First-principles data

## GaF₃(011̄2) (6-fold coordinated site), reaction Ga(acac)2* + F* → Ga vacancy + GaF(acac)2(g) at a top Ga atom (originally bonded to 6 F), 2.01 nm² supercell
HSE06-D3(BJ)//r2SCAN+rVV10 results
remark: not checked against measurements; a state may be metastable
energy required for desorption of the etch product: 4.45 eV

## amorphous In-Ga-Zn-O (In:Ga:Zn = 5:1:6), Ga atom (bonded to 5 O; to 4 O without the defect; 2.59 Å from the defect) at interstitial H (charge -1; as a hydroxyl; nearest metals Zn at 2.4 Å, Zn at 2.4 Å, Zn at 2.4 Å, Ga at 2.6 Å and In at 2.7 Å)
LAK on r2SCAN geometries results
remark: such values missed their lab check; a learned potential made the glass; it may ionize in a larger cell; metals trap two of the electrons, and in HSE06 such forms are almost never as stable as charge +1; includes a lasting rearrangement of the glass
C_Q (e²qQ/h) of ⁷¹Ga: -18.9 MHz

## Si–Si bond cleavage in the silicon cluster model SiHF₂-SiH₃ by OH⁻ in the presence of N(CH₃)₄⁺ in aqueous solution, associative mechanism, 3 additional explicit waters, preformed etchant complex at 1 mol/L
LC-ωPBE-D3(BJ)/SMD//B3LYP-D4 results
remark: this method missed its lab check; the change with temperature is unreliable
log10 of the reaction rate per bond in 1/s from the Eyring equation at 80 °C with the preassociated etchant complex at 1 M: 2.7

## wurtzite AlN(0001) capacitor with Ru(0001) electrodes under short-circuit boundary conditions, 8 cation planes thick, hcp Ru strained to fit the film, abrupt single-domain model, with 1/3 N added for each outermost cation at its top interface
LDA on r2SCAN+rVV10 geometries results
remark: not checked against measurements; such voltages were far off in lab checks, mostly with the wrong sign
built-in voltage Vbi (top minus bottom electron barrier, D = 0): -0.36 V

## Pd₂Si in P6̄2m, He interstitial migration, along the fastest diffusion direction, in the (001) plane
PBEsol + harmonic transition-state theory on rescaled r2SCAN geometries and vibrations results
remark: not checked against measurements
log₁₀[D(100 °C)/(m² s⁻¹)]: -26.9
log₁₀[D(400 °C)/(m² s⁻¹)]: -17.7
log₁₀[D(800 °C)/(m² s⁻¹)]: -13.4
Arrhenius activation energy Ea of diffusion at 400 °C: 1.52 eV
log₁₀ of the diffusivity prefactor in m²/s at 400 °C: -6.3

## wet-chemical scission of the organosilicate low-k model compound Si(OSiH₃)₂(OH)–CH₃ at its Si–C bond by OH⁻ plus N(CH₃)₄⁺ in aqueous medium, associative mechanism, 3 additional explicit waters, preformed etchant complex at 1 mol/L
ωB97M-V/C-PCM//B3LYP-D4 results
remark: this method missed its lab check; B3LYP-D4 and ωB97M-V disagree, so the saddle may be misplaced
Gibbs free energy barrier at 25 °C (largest rise from the reactants or any preceding minimum): 133.4 kJ mol⁻¹
log10 of the reaction rate per bond in 1/s from the Eyring equation at 25 °C with the preassociated etchant complex at 1 M: -10.6

## non-crystalline In-Ga oxide of metal composition In:Ga = 1:1, O atom (neighbours Ga at 1.90 Å (which has 4 O), Ga at 1.93 Å (4 O), Ga at 1.98 Å (5 O); 2.38 Å from the defect) at an O vacancy (charge 0; the missing O was bonded to 3 Ga; nearest metals Ga at 1.5 Å, Ga at 1.6 Å, Ga at 2.4 Å, In at 3.4 Å and Ga at 3.4 Å)
LAK on r2SCAN geometries results
remark: such values missed their lab check; a learned potential made the glass
¹⁷O quadrupole coupling C_Q (eQV_zz/h): 4.66 MHz
quadrupole asymmetry parameter η: 0.47

## wurtzite GaN in P6₃mc, complex formed by a missing N atom and Fe on the Ga site, net magnetization 4 μB (q = 0), 3 μB (q = -1)
HSE results
remark: such values missed their lab check
reorganisation energy λ for q = 0, starting at the q = -1 equilibrium geometry: 0.85 eV
mean number of phonons emitted (Huang–Rhys factor) on relaxing in charge state 0 from the charge -1 geometry: 36
effective harmonic phonon energy of the q = 0 potential energy curve in the 0/-1 configuration coordinate diagram: 20 meV
reorganisation energy λ for q = -1, starting at the q = 0 equilibrium geometry: 0.89 eV
mean number of phonons emitted (Huang–Rhys factor) on relaxing in charge state -1 from the charge 0 geometry: 29
effective harmonic phonon energy of the q = -1 potential energy curve in the 0/-1 configuration coordinate diagram: 27 meV

## rock salt MgO, complex formed by a missing Mg atom and Na on the Mg site, charge 0, spin 3/2, about Cs symmetry, nucleus: O with 4 Mg at 2.02 to 2.17 Å and 1 Na at 2.25 Å, with the most spin, mean of 2 alike
DD-PBE0 on HSE06 geometries results
isotropic hyperfine interaction with the oxygen-17 nucleus: -15.4 MHz
A_dip(¹⁷O) (A∥ = A_iso + 2A_dip): -41.6 MHz
CQ(¹⁷O): -16.3 MHz
spin-up minus spin-down electron count in the atom's Voronoi cell: 0.855 electrons

## wet chemical oxidation of the Ge-Si bond in SiGe (cluster model Ge(OH)₃-SiH₃) by HO₂⁻ in water, multistep oxidation in 1 M etchant with 3 extra explicit solvent waters
ωB97M-V/SMD//B3LYP-D4 results
remark: this method missed its lab check; ωB97M-V's barriers for Ge and SiGe are far above those from measured etch rates
gas-phase ΔEel part of the activation Gibbs energy at 25 °C: 114.7 kJ mol⁻¹
implicit solvation term in ΔG‡ (25 °C): -28.4 kJ mol⁻¹
zero-point component ΔE_ZPE of the Gibbs activation energy at 25 °C: -6.5 kJ mol⁻¹
thermal enthalpy component of the free energy barrier at 25 °C: 1.4 kJ mol⁻¹
activation entropy term −TΔS‡ at 25 °C: -2.0 kJ mol⁻¹

## C in Fd-3m, Al on C's site next to O on C's site, charge -2, C1 symmetry, local vibrational mode: the only one, mainly a stretch of C-O
HSE06 at r2SCAN's lattice results
harmonic frequency ω: 1575 1/cm

## non-crystalline In-Zn oxide of metal composition In:Zn = 1:2, O atom (bonded to 2 In and 2 Zn at 2.03 to 2.24 Å), sample 5, generated by quenching, no defect introduced
HSE06 on r2SCAN geometries results
remark: such values missed their lab check; a learned potential made the glass
¹⁷O quadrupole coupling C_Q (eQV_zz/h): 4.34 MHz

## normal Ge-Ge bond close to the Ge(001)/GeO₂ interface in model 2, 0.0 Å into the Ge from interface 1, total charge 0, reaction: Ge-Ge + HF → Ge-F + H-Ge
RPBE results
remark: one path at one site in one model; may include a change elsewhere in the stack; the products have a lower arrangement; not checked against measurements
barrier height for the reverse reaction: 1.05 eV
reaction energy, ΔE: 0.71 eV

## ZrF₄* + AlCl₂* → AlCl₂F* + ZrF₃* on the Al-terminated (110) surface of D0₂₃ ZrAl₃
harmonic transition-state theory on rev-vdW-DF2 results
remark: this method missed its lab check on barriers
200 °C forward rate constant per site at unit coverages, log10(k/s⁻¹): 5.6
300 °C forward rate constant per site at unit coverages, log10(k/s⁻¹): 6.9
400 °C forward rate constant per site at unit coverages, log10(k/s⁻¹): 7.8
300 °C reverse rate constant per site at unit coverages, log10(k/s⁻¹): 10.8

## S diffusion within the Σ5 symmetric tilt grain boundary with (310) boundary plane and [001] tilt axis in fcc Ir
RPBE results
remark: the same calculation in r2SCAN missed its lab check
energy penalty for substitutional occupancy by S relative to its most stable state there: 0.44 eV
energy of interstitial or interstitialcy S above the most favourable S configuration there: 0.00 eV

## TiN(100) surface without adsorbates, one impact of a neutral 35 eV Ar atom, normal incidence, aimed at a point 0.1 Å from the middle of the widest gap between the top atoms, trajectory passing 1.40 Å and 1.58 Å from two topmost N atoms, slab at 0 K
RPBE molecular dynamics results
remark: not checked against measurements; one trajectory, not a mean
maximum depth d_max of Ar below the topmost host atom (negative above it): 0.23 Å
largest recoil energy over all atoms of the slab: 5.86 eV